First-principles data

formula; space group; system; theory; result
C4H9PO4S; Pc, monoclinic; -; r2SCAN+D3(BJ); theoretical direct band gap 4.430 eV
Co2FeTa2; Immm, orthorhombic; -; OFR2; magnetic moment 0.42 μB/atom
HfLiNaF6; P312, trigonal; -; PET-OMat-S (machine-learned potential); compression modulus 50 GPa
W3V5; P4/mmm, tetragonal; -; PBEsol; N(E) within ~0.2 eV of EF 1.085 states/eV per atom
C8H6S2; P21/c, monoclinic; -; LDA; theoretical band gap 2.67 eV
Sc4Pd3In; R-3m; -; PET-OMat-S (machine-learned potential); compression modulus 96 GPa
Ga3Ag2Sr; P6/mmm, hexagonal; -; HSE06; N(E) within ~0.2 eV of EF 0.224 states/eV per atom
In6AuNi2Pd; Pm, monoclinic; -; r²SCAN; mean atomic volume 19.4 Å³ per atom
CuAu2Y3Mg3; P-62m, hexagonal; -; PET-OMat-S (machine-learned potential); "elastic constant C44 34.67 GPa; Voigt-Reuss-Hill Poisson ratio ν_VRH 0.339; polycrystalline P-wave velocity 3.765 km s⁻¹; transverse sound velocity vt of the polycrystalline aggregate 1.858 km s⁻¹; elastic Debye temperature θD 220.2 K"
MnCaAsH; P4/nmm, tetragonal; at a pressure of 10 GPa; v2-sregTM; magnetic moment 0.43 μB/atom
CdSn2Pb3Te6; C2/m, monoclinic; -; MACE-MPA-0 (machine-learned potential); mean atomic volume 33.4 Å³ per atom
GaIrTiSr; F-43m, cubic; -; HSE06; conduction-band effective mass 0.87 m0